According to RPBE//r2SCAN+rVV10, the reaction O-H* + Co(iPr-amd)2 → O-Co(iPr-amd)* + HiPr-amd (first ligand exchange; iPr-amd = N,N'-diisopropylacetamidinato) on alpha-cristobalite SiO₂ (101) surface, single silanol coverage 4.9 /nm² (1.63 nm² cell) (remark: not checked against measurements; its electronic state is in doubt) has a pre-reaction adsorption energy, negative when bound of 0.61 eV.